U2Os2Zn (Immm) by DFT (r2SCAN) => unscreened plasma energy of the conduction electrons 3.23 eV, lowest unscreened intraband plasma energy over electric-field directions 2.87 eV, energy of the lowest plasmon mode 15.22 eV, solar absorptivity of the opaque material 41 %, T_lum (film thickness 10 nm) 16 %, hyperbolic bandwidth 0.00 eV
monoclinic V-Mo compound V₅Mo₇ (C2/m) by DFT (r2SCAN) => unscreened plasma energy of the conduction electrons 6.72 eV, lowest unscreened intraband plasma energy over electric-field directions 6.40 eV, energy of the lowest plasmon mode 11.21 eV, localized surface plasmon resonance quality factor −ε1/ε2 at 633 nm 0.07, solar absorptivity of the opaque material 33 %, T_lum (film thickness 10 nm) 15 %
CrCo2Ir (Cmcm) by DFT (r2SCAN) => unscreened plasma energy of the conduction electrons 3.93 eV, lowest unscreened intraband plasma energy over electric-field directions 3.57 eV, localized surface plasmon resonance quality factor −ε1/ε2 at 633 nm 0.05, solar absorptivity of the opaque material 33 %, T_lum (film thickness 10 nm) 9 %, hyperbolic bandwidth 0.00 eV
tetragonal yttrium zirconium phosphide Y₄ZrP₅ (I4/mmm) by DFT (r2SCAN) => unscreened plasma energy of the conduction electrons 3.25 eV, lowest unscreened intraband plasma energy over electric-field directions 2.56 eV, energy of the lowest plasmon mode 16.83 eV, solar absorptivity of the opaque material 61 %, T_lum (film thickness 10 nm) 39 %, hyperbolic bandwidth 0.00 eV